{"formula": "AgSrGe3", "sg": "I4mm", "xc": "PBEsol", "density of states within about 0.2 eV of the Fermi energy [states/eV per atom]": 0.263}
{"formula": "La4SbAs2Te", "sg": "P2/m", "xc": "r2SCAN+SOC", "density of states within about 0.2 eV of the Fermi energy [states/eV per atom]": 0.312}
{"formula": "Co8Fe", "sg": "I4/mmm", "case": "uniaxial strain ε = -0.8% along [100]", "xc": "PBEsol", "density of states within about 0.2 eV of the Fermi energy [states/eV per atom]": 1.053, "spin polarization ratio near the Fermi energy [%]": -69.06, "largest single-site spin moment (m_max) [Bohr magnetons]": 2.534, "energy relative to the unstrained structure [meV/atom]": 0.647, "stress along the uniaxial loading direction (positive for tension) [GPa]": -2.369}
{"formula": "Zn2Au4MnLi", "sg": "P4/mmm", "xc": "PBEsol", "remark": "not the ground state", "density of states within about 0.2 eV of the Fermi energy [states/eV per atom]": 0.342, "spin polarization ratio near the Fermi energy [%]": -16.22, "largest single-site spin moment (m_max) [Bohr magnetons]": 3.750}
{"formula": "ZrNbSe4", "sg": "P2/m", "xc": "rev-vdW-DF2", "density of states within about 0.2 eV of the Fermi energy [states/eV per atom]": 0.444}
{"formula": "Zr4GaSi", "sg": "I422", "case": "at 3 GPa", "xc": "optPBE-vdW", "density of states within about 0.2 eV of the Fermi energy [states/eV per atom]": 0.761}
{"formula": "CuLaP", "sg": "P63/mmc", "case": "at the lattice parameters of LaPdP", "xc": "HSE06", "density of states within about 0.2 eV of the Fermi energy [states/eV per atom]": 0.625}
{"formula": "CoNb4Zr", "sg": "P4/mmm", "xc": "TM", "density of states within about 0.2 eV of the Fermi energy [states/eV per atom]": 1.304}
{"formula": "copper(II) selenide", "sg": "I4/m", "xc": "PBEsol", "density of states within about 0.2 eV of the Fermi energy [states/eV per atom]": 0.345}
{"formula": "InSbSTe2", "sg": "Imm2", "xc": "vdW-DF-C09", "density of states within about 0.2 eV of the Fermi energy [states/eV per atom]": 0.482}
{"formula": "Cu3AsS4", "sg": "I-42m", "case": "+1.2% biaxial strain in the (100) plane", "xc": "r2SCAN", "density of states within about 0.2 eV of the Fermi energy [states/eV per atom]": 0.071, "energy relative to the unstrained structure [meV/atom]": 1.437, "average in-plane stress (tensile positive) [GPa]": 1.144}
{"formula": "FeNi3S4", "sg": "P-43m", "xc": "r2SCAN", "density of states within about 0.2 eV of the Fermi energy [states/eV per atom]": 0.500, "spin polarization ratio near the Fermi energy [%]": 52.77, "largest single-site spin moment (m_max) [Bohr magnetons]": 1.932}
{"formula": "CuAu3Re", "sg": "C2/c", "case": "biaxial ε∥ = -3%, (100) plane", "xc": "N12", "remark": "doubtful: the cells may differ in a second way, such as a distortion that only some of them made, so their differences needn't come from the stated change", "density of states within about 0.2 eV of the Fermi energy [states/eV per atom]": 1.022, "spin polarization ratio near the Fermi energy [%]": -2.32, "largest single-site spin moment (m_max) [Bohr magnetons]": 0.193}
{"formula": "AgFr2Cl6", "sg": "Fm-3m", "case": "under 6 GPa", "xc": "HSE12", "density of states within about 0.2 eV of the Fermi energy [states/eV per atom]": 0.221}
{"formula": "TiAg2N2", "sg": "P-3m1", "xc": "PBEsol", "density of states within about 0.2 eV of the Fermi energy [states/eV per atom]": 0.246, "Hill-averaged shear modulus GH [GPa]": 46.04, "E_VRH [GPa]": 126.5, "second-order elastic constant C11 [GPa]": 297.6, "second-order elastic constant C12 [GPa]": 116.8, "second-order elastic constant C13 [GPa]": 115.6}
{"formula": "Nb2PtCo3", "sg": "R-3m", "xc": "HSE06", "density of states within about 0.2 eV of the Fermi energy [states/eV per atom]": 0.488}